Within RPBE ΔSCF on r²SCAN+rVV10 geometries, a surface Ta atom (bonded to 10 Ta, and to O and C of the adsorbate; 0.1 Å above the adsorbate-free surface's top heavy atom; one of 5 alike) beside reacted W(CO)6 (split into C5O5W (on Ta) and CO (on Ta)) on pristine Ta(110) (θ = 0.81 nm⁻²) (remark: its lab check passed, but had no case like this; other products may be lower) is found to have a Ta 4f7/2 BE (vs. E<sub>F</sub>, one-point calibration to experiment) of 22.26 eV and a Ta 4f7/2 relative binding energy (substrate line set to zero) of 0.69 eV.